According to LAK ΔSCF on r²SCAN geometries, an In atom (with a share of the trapped electrons; neighbours O at 2.09, 2.23, 2.31 and 2.42 Å; nearest metal Zn at 2.79 Å; 1.69 Å from the defect) at an O vacancy holding one H (charge -1; as H on metal; the missing O was bonded to 2 In and 1 Zn; nearest metals Zn at 1.7 Å, In at 1.7 Å, In at 2.3 Å, Zn at 3.2 Å and In at 3.3 Å) in low-density a-InGaZnO4 (ρ = 5.53 g/cm³) (remark: not checked against measurements; a learned potential made the glass; metals trap two of the electrons, and in HSE06 such forms are almost never as stable as charge +1; without the cell's charged background, about 0.2 eV higher per unit of positive charge) has a ΔBE(In 3d) relative to the In mean in the defect-free film of -0.51 eV.